- RbNa2P (Pmmn), on the lattice of CsNa2P: HSE06 calculated direct gap E$_g$,dir 0.645 eV